DFT results

Q: What does optB88-vdW//r2SCAN+rVV10 give for the reaction HfCl4 → HfCl3* + Cl* at a full inhibitor layer of 1,2-ethanedithiol (bound by ethanedithiol → C2H5S2* + ½ H2; 3.4 per nm²), less one molecule per cell, on pristine W(110) (in-plane cell area 1.48 nm²) (remark: not checked against measurements)?
A: The reaction energy from the separated reactants to the adsorbed products is -1.96 eV.

Q: What does r2SCAN+rVV10 give for the reaction SiMe2(nOct)(NMe2) → C12H28NSi* + H* (by C-H scission, with the H going to the surface's N; SiMe2(nOct)(NMe2) = (dimethylamino)dimethyl(octyl)silane) on clean TiN (100) facet (in-plane cell area 1.78 nm²) (remark: crowded by its periodic images)?
A: The H–N separation at the saddle point for the bond that forms is 1.21 Å, the C–H separation at the saddle point for the bond that breaks is 1.58 Å and the lower bound on the imaginary frequency of the transition state is 882 cm-1.

Task: estimate the r2SCAN+rVV10 result for H2 adsorbed on amorphous HfO2 surface with an OH density of 6.7 nm⁻² and chemisorbed O-Co(C5H5)* formed when cobaltocene reacts at O-H* and releases CpH (in-plane cell area 1.19 nm²) (remark: not checked against measurements; one patch of a glass that a learned potential made; the precursor's own reaction is doubtful; the reference surface relaxed to a lower form).
Answer: energy change on adsorption of the intact molecule (negative if bound) -0.07 eV

Q: What does transition-state theory on HSE06-D3(BJ)//r2SCAN+rVV10 give for dicarbonyl(methylcyclopentadienyl)(nitrosyl)molybdenum adsorbed on a full inhibitor layer of bis(dimethylamino)dimethylsilane (bound by SiMe2(NMe2)2 + H* → SiC4H12N* + C2H7N; 2.1 per nm²), less one molecule per cell, on OH-terminated amorphous SiO2 (4.1 OH nm⁻²) (in-plane cell area 1.45 nm²) (remark: not checked against measurements; one patch of a glass that a learned potential made; the reference layer relaxed to a lower form; the slab has a lower form; with estimated vibrations)?
A: The Arrhenius activation energy of molecular desorption at 250 °C is 0.74 eV, the lg(k_des/s⁻¹), molecular desorption, T = 150 °C is 9.1, the lg(k_des/s⁻¹), molecular desorption, T = 250 °C is 10.8 and the lg(k_des/s⁻¹), molecular desorption, T = 350 °C is 11.9.

Task: estimate the rev-vdW-DF2//r2SCAN+rVV10 result for the reaction [C2H4S2]H* + Ru(EtCp)2 → [C2H4S2]Ru(EtCp)* + EtCpH (Ru(EtCp)2 = bis(ethylcyclopentadienyl)ruthenium) at a full inhibitor layer of 1,2-ethanedithiol (bound by ethanedithiol → C2H5S2* + ½ H2; 6.1 per nm²), less one molecule per cell, on bare Cu(111) (1.48 nm² cell) (remark: not checked against measurements; the reference layer relaxed to a lower form).
Answer: reaction energy from the separated reactants to the adsorbed products -0.42 eV and net reaction energy with reactants and products at infinite separation 1.58 eV

Task: estimate the rev-vdW-DF2//r2SCAN+rVV10 result for an inhibitor layer of butanethiol (bound by BuSH → C4H9S* + ½ H2) on (0001)-oriented Ru with a (2×2) superstructure of hcp-bound O (one O per four surface Ru atoms) (in-plane cell area 1.76 nm²) (remark: r2SCAN+rVV10 missed its lab check on layers' densities and losses).
Answer: differential adsorption reaction energy per molecule, 0 → 0.6 molecules/nm² (negative = exothermic) -1.95 eV